Computed values

## Au2NaKO4 (space group Amm2)
r²SCAN+rVV10 results
magnetic moment: 0.0 μB/atom

## NaK2BP2 (space group C2/m)
PBE results
magnetic moment: 0.0 μB/atom

## 2H-CuYO2 (space group P63/mmc)
r²SCAN results
magnetic moment: 0.0 μB/atom

## TaCuSr2O6 (space group C2/m)
HSE06 results
magnetic moment: 0.0 μB/atom

## Pa2Ba4O9 (space group P63/mmc)
r²SCAN results
magnetic moment: 0.0 μB/atom

## Cd2AuIrH2 (space group P4/mmm)
r²SCAN results
magnetic moment: 0.0 μB/atom

## CrSeCl (space group I41md)
PBE results
magnetic moment: 1.0 μB/atom

## Cr2LiF6 (space group Pc)
r²SCAN+U results
magnetic moment: 0.8 μB/atom